* Hf2RhCu3 (P4mm), at 4 GPa: DFT (r2SCAN) volume 14.8 Å³ per atom
* hexagonal BNi (P6_3/mmc): HISS lowest optical phonon at the zone centre (negative if imaginary) 185.1 cm⁻¹
* brannerite-type MnO6V2 (C2/m): hybrid DFT (HSE06) largest spin moment on one atom 4.500 μB
* Mg2Zn3S4Te (R3m), +1.5% biaxial strain in the (0001) plane, other dimensions held: GW (G₀W₀@r2SCAN) computed smallest direct gap 1.726 eV
* tetragonal CoIn2Sc3 (P4/mmm): DFT (PBEsol) (remark: without LO-TO splitting) highest zone-center phonon 270 cm⁻¹
* rhombohedral HIOZr (R-3m): rVV10 electron effective mass 1.18 electron masses
* triclinic BiBr3CdCl3Rb (P1): rev-vdW-DF2 (remark: doubtful: it includes the strain energy of another functional's geometry) formation energy -1.32 eV per atom
* tetragonal Ni2Si2Y (I4/mmm), +2% (110) biaxial strain: DFT (PBEsol) computed band gap 0.00 eV
* tetragonal GeIr3 (I4/mcm): DFT (PBEsol) density of states within about 0.4 eV of the Fermi level 0.622 states/eV per atom, shear modulus (Hill average) 124.5 GPa, Young's modulus (Hill average) 329.7 GPa, elastic constant C11 490.3 GPa, elastic constant C12 210.3 GPa, elastic constant C13 227.1 GPa
* rhombohedral Al2Ga2In3Sb7 (R3m): PET-OMAD-S+D3(BJ) (machine-learned potential) lowest optical phonon at the zone centre (negative if imaginary) 22.48 cm⁻¹
* MgSb2 (Pna21): MS2 formation energy -0.14 eV per atom
* KZn2BS3Cl2 (R32): DFT (PBEsol) formation energy -0.96 eV per atom
* monoclinic S2Sb (C2/m), (001) biaxial strain, ε∥ = +1%, ε⊥ = 0: rVV10 energy relative to the unstrained cell 1.344 meV/atom, mean in-plane stress, positive in tension 0.860 GPa
* monoclinic AsBaCaCu2P (C2/m): DFT (r2SCAN) density 5.285 g/cm³, mean distance to the nearest neighbour 2.642 Å, lattice constant a 18.58 Å, lattice constant b 4.168 Å, lattice constant c 7.228 Å, β of the conventional cell 112.9 °
* rhombohedral Al4CuIr (R-3m): hybrid DFT (HSE06) computed band gap 0.00 eV
* MgTaNi2 (P4/mmm): DFT-LDA formation energy -0.19 eV per atom
* monoclinic SSe3Zn4 (Cm), -1.5% (001) biaxial strain: DFT (r2SCAN) lowest optical phonon at the zone centre (negative if imaginary) 55.24 cm⁻¹, mean electronic relative permittivity 6.158, long-wavelength refractive index (mean over directions) 2.482
* tetragonal CdPd2Ti (P4/mmm): PET-OMAD-S (machine-learned potential) (remark: doubtful: the cell is unstable against strain in DFT) shear modulus (Hill average) 26.96 GPa, Young's modulus (Hill average) 75.63 GPa, elastic constant C11 138.9 GPa, elastic constant C12 134.4 GPa, elastic constant C13 116.5 GPa, elastic constant C33 154.2 GPa
* Ba5AsP7 (Cm): DFT (PBEsol) computed band gap 0.75 eV
* orthorhombic Al2AsGaInSb3 (Amm2): DFT (PBEsol) lowest optical phonon at the zone centre (negative if imaginary) 28.89 cm⁻¹
* cubic NiSi2 (Fm-3m), sheared by +4.5% between the [110] and [001] axes: MACE-MPA-0 (machine-learned potential) lowest optical phonon at the zone centre (negative if imaginary) 251.3 cm⁻¹
* Cs2PtF2Br2 (Pmm2): DFT (PBEsol) computed band gap 1.83 eV
* rhombohedral F6HgMgNa2 (R3), uniaxial [1-100] strain of -0.5%: DFT (PBEsol) volume 13.4 Å³ per atom
* CdTlSbTe (R3m): hybrid DFT (HSE06) formation energy -0.23 eV per atom